Calculated properties

At the r2SCAN+rVV10 level, MoCl5 adsorbed on SiO2 (amorphous, 4.1 surface F per nm²) (1.45 nm² periodic slab model) (remark: not checked against measurements; one patch of a glass that a learned potential made; the slab has a lower form) shows a molecular E_ads, negative for exothermic adsorption of -0.67 eV.